Simulation summary

At the BEEF-vdW level, neutral V_Ir in SrIrGe3 in I4mm, tetragonal (simulation box of 25 atoms) shows a DOS within ~0.4 eV of EF of 0.379 states/eV per atom.